Simulation summary

Task: estimate the DFT (r2SCAN) result for FeIr₄ (I4/m, No. 87).
Answer: elongation of the crystal's equilibrium form 1, flatness of the equilibrium crystal shape 1.01, area-weighted mean surface energy from the Wulff construction 2.532 J m-2, nanoparticle formation energy (size 5 nm) 0.211 eV per atom and sphericity of the equilibrium crystal shape 0.91

Q: What does DFT (r2SCAN) give for Ta₈Os (I4/mmm, No. 139)?
A: The elongation of the crystal's equilibrium form is 1, the flatness of the equilibrium crystal shape is 1, the area-weighted mean surface energy from the Wulff construction is 2.818 J m-2, the nanoparticle formation energy (size 5 nm) is 0.226 eV per atom and the sphericity of the equilibrium crystal shape is 0.96.

Task: estimate the DFT (r2SCAN) result for Rh (Fm3̄m, No. 225).
Answer: elongation of the crystal's equilibrium form 1, flatness of the equilibrium crystal shape 1, Wulff area ratio A_{hkl}/A_total for the dominant form 57 %, area-weighted mean surface energy from the Wulff construction 2.43 J m-2, nanoparticle formation energy (size 5 nm) 0.265 eV per atom and sphericity of the equilibrium crystal shape 0.94

Task: estimate the r2SCAN+D4 result for Th₄C₃ (R3̄m, No. 166).
Answer: elongation of the crystal's equilibrium form 1, flatness of the equilibrium crystal shape 1.53, Wulff area ratio A_{hkl}/A_total for the dominant form 38 %, area-weighted mean surface energy from the Wulff construction 1.10 J m-2 and nanoparticle formation energy (size 5 nm) -0.174 eV per atom

Task: estimate the r2SCAN+rVV10 result for K2ZnSe2 (Ibam).
Answer: elongation of the crystal's equilibrium form 1.32, flatness of the equilibrium crystal shape 1.23, Wulff area ratio A_{hkl}/A_total for the dominant form 32 %, area-weighted mean surface energy from the Wulff construction 0.36 J m-2, nanoparticle formation energy (size 5 nm) -1.140 eV per atom and sphericity of the equilibrium crystal shape 0.90

Task: estimate the r2SCAN+rVV10 result for La4NiSn8 (Pmm2) (remark: with most of the surface rearranged).
Answer: elongation of the crystal's equilibrium form 1.04, flatness of the equilibrium crystal shape 1.002, Wulff area ratio A_{hkl}/A_total for the dominant form 34 %, area-weighted mean surface energy from the Wulff construction 0.99 J m-2, nanoparticle formation energy (size 5 nm) -0.528 eV per atom and sphericity of the equilibrium crystal shape 0.95

Task: estimate the DFT (r2SCAN) result for ordered Hf₀.₂₅Ti₀.₇₅ (P6₃/mmc, No. 194).
Answer: elongation of the crystal's equilibrium form 1.05, flatness of the equilibrium crystal shape 1, Wulff area ratio A_{hkl}/A_total for the dominant form 30.1 %, area-weighted mean surface energy from the Wulff construction 2.12 J m-2, nanoparticle formation energy (size 5 nm) 0.332 eV per atom and sphericity of the equilibrium crystal shape 0.98

Q: What does DFT (r2SCAN) give for ZrTiN (Pmmn, No. 59)?
A: The elongation of the crystal's equilibrium form is 1.13, the flatness of the equilibrium crystal shape is 1.04, the Wulff area ratio A_{hkl}/A_total for the dominant form is 54 %, the area-weighted mean surface energy from the Wulff construction is 1.77 J m-2, the nanoparticle formation energy (size 5 nm) is -1.127 eV per atom and the sphericity of the equilibrium crystal shape is 0.88.

Q: What does DFT (r2SCAN) give for Zr₂Se (P6₃/mmc, No. 194)?
A: The elongation of the crystal's equilibrium form is 1, the flatness of the equilibrium crystal shape is 1.09, the Wulff area ratio A_{hkl}/A_total for the dominant form is 23 %, the area-weighted mean surface energy from the Wulff construction is 1.491 J m-2, the nanoparticle formation energy (size 5 nm) is -0.761 eV per atom and the sphericity of the equilibrium crystal shape is 0.96.

Task: estimate the DFT (r2SCAN) result for BaCu₂Sn₂ (P4/nmm, No. 129).
Answer: elongation of the crystal's equilibrium form 1.02, flatness of the equilibrium crystal shape 1, Wulff area ratio A_{hkl}/A_total for the dominant form 24 %, area-weighted mean surface energy from the Wulff construction 0.74 J m-2, nanoparticle formation energy (size 5 nm) -0.218 eV per atom and sphericity of the equilibrium crystal shape 0.97

Q: What does DFT (r2SCAN) give for YZr₅N₆ (C2/m, No. 12)?
A: The elongation of the crystal's equilibrium form is 1, the flatness of the equilibrium crystal shape is 1.002, the area-weighted mean surface energy from the Wulff construction is 1.50 J m-2 and the nanoparticle formation energy (size 5 nm) is -1.769 eV per atom.

Q: What does r2SCAN+rVV10 give for InSiS₃ (P3̄1m, No. 162)?
A: The elongation of the crystal's equilibrium form is 1, the flatness of the equilibrium crystal shape is 4.03, the Wulff area ratio A_{hkl}/A_total for the dominant form is 62 %, the area-weighted mean surface energy from the Wulff construction is 0.30 J m-2, the nanoparticle formation energy (size 5 nm) is -0.666 eV per atom and the sphericity of the equilibrium crystal shape is 0.692.

Task: estimate the r2SCAN+rVV10 result for CaVO₂ (R3̄m, No. 166).
Answer: elongation of the crystal's equilibrium form 1, flatness of the equilibrium crystal shape 1.03, area-weighted mean surface energy from the Wulff construction 1.24 J m-2, nanoparticle formation energy (size 5 nm) -2.661 eV per atom and sphericity of the equilibrium crystal shape 0.81

Q: What does r2SCAN+rVV10 give for InSn₄Te₅ (R3̄m, No. 166)?
A: The elongation of the crystal's equilibrium form is 1.02, the flatness of the equilibrium crystal shape is 1, the Wulff area ratio A_{hkl}/A_total for the dominant form is 49 %, the area-weighted mean surface energy from the Wulff construction is 0.36 J m-2, the nanoparticle formation energy (size 5 nm) is -0.206 eV per atom and the sphericity of the equilibrium crystal shape is 0.93.

Q: What does r2SCAN+rVV10 give for Ba5In2O2 (C2/m)?
A: The elongation of the crystal's equilibrium form is 1.08, the flatness of the equilibrium crystal shape is 1.172, the Wulff area ratio A_{hkl}/A_total for the dominant form is 31 %, the area-weighted mean surface energy from the Wulff construction is 0.52 J m-2, the nanoparticle formation energy (size 5 nm) is -1.358 eV per atom and the sphericity of the equilibrium crystal shape is 0.93.

Q: What does DFT (r2SCAN) give for Y₃Ni₄As₄ (Immm, No. 71)?
A: The elongation of the crystal's equilibrium form is 1.19, the flatness of the equilibrium crystal shape is 1.12, the Wulff area ratio A_{hkl}/A_total for the dominant form is 24 %, the area-weighted mean surface energy from the Wulff construction is 1.192 J m-2, the nanoparticle formation energy (size 5 nm) is -0.864 eV per atom and the sphericity of the equilibrium crystal shape is 0.94.

Task: estimate the DFT (r2SCAN) result for Zr₄N (Cmce, No. 64).
Answer: elongation of the crystal's equilibrium form 1.04, flatness of the equilibrium crystal shape 1.094, Wulff area ratio A_{hkl}/A_total for the dominant form 36 %, area-weighted mean surface energy from the Wulff construction 1.92 J m-2, nanoparticle formation energy (size 5 nm) -0.536 eV per atom and sphericity of the equilibrium crystal shape 0.96

Task: estimate the DFT (r2SCAN) result for Nb₂Fe₃Ga (P6₃/mmc, No. 194).
Answer: elongation of the crystal's equilibrium form 1.04, flatness of the equilibrium crystal shape 1, Wulff area ratio A_{hkl}/A_total for the dominant form 31 %, area-weighted mean surface energy from the Wulff construction 2.46 J m-2, nanoparticle formation energy (size 5 nm) 0.071 eV per atom and sphericity of the equilibrium crystal shape 0.98

Q: What does DFT (r2SCAN) give for Ti₅S₂ (C2/c, No. 15)?
A: The elongation of the crystal's equilibrium form is 1.08, the flatness of the equilibrium crystal shape is 1.03, the Wulff area ratio A_{hkl}/A_total for the dominant form is 21.4 %, the area-weighted mean surface energy from the Wulff construction is 1.65 J m-2, the nanoparticle formation energy (size 5 nm) is -0.770 eV per atom and the sphericity of the equilibrium crystal shape is 0.96.

Q: What does DFT (r2SCAN) give for Sr₃Al₃N₅ (P1̄, No. 2)?
A: The elongation of the crystal's equilibrium form is 1.17, the flatness of the equilibrium crystal shape is 1.37, the Wulff area ratio A_{hkl}/A_total for the dominant form is 22 %, the area-weighted mean surface energy from the Wulff construction is 1.17 J m-2, the nanoparticle formation energy (size 5 nm) is -1.147 eV per atom and the sphericity of the equilibrium crystal shape is 0.89.

Q: What does DFT (r2SCAN) give for SrNi₂Ge₂ (I4/mmm, No. 139)?
A: The elongation of the crystal's equilibrium form is 1, the flatness of the equilibrium crystal shape is 1.28, the Wulff area ratio A_{hkl}/A_total for the dominant form is 55 %, the area-weighted mean surface energy from the Wulff construction is 0.98 J m-2, the nanoparticle formation energy (size 5 nm) is -0.380 eV per atom and the sphericity of the equilibrium crystal shape is 0.93.

Task: estimate the DFT (r2SCAN) result for Sm₂CuAs₃O (Pnma, No. 62).
Answer: elongation of the crystal's equilibrium form 1.05, flatness of the equilibrium crystal shape 1.022, Wulff area ratio A_{hkl}/A_total for the dominant form 27 %, area-weighted mean surface energy from the Wulff construction 0.95 J m-2, nanoparticle formation energy (size 5 nm) -1.474 eV per atom and sphericity of the equilibrium crystal shape 0.91

Q: What does r2SCAN+rVV10 give for CePdIn₄ (Cmcm, No. 63)?
A: The elongation of the crystal's equilibrium form is 1.03, the flatness of the equilibrium crystal shape is 1.03, the Wulff area ratio A_{hkl}/A_total for the dominant form is 41 %, the area-weighted mean surface energy from the Wulff construction is 1.07 J m-2, the nanoparticle formation energy (size 5 nm) is -0.394 eV per atom and the sphericity of the equilibrium crystal shape is 0.95.

Q: What does DFT (r2SCAN) give for V5Pt (C2/m)?
A: The elongation of the crystal's equilibrium form is 1.03, the flatness of the equilibrium crystal shape is 1.03, the area-weighted mean surface energy from the Wulff construction is 2.85 J m-2, the nanoparticle formation energy (size 5 nm) is -0.025 eV per atom and the sphericity of the equilibrium crystal shape is 0.96.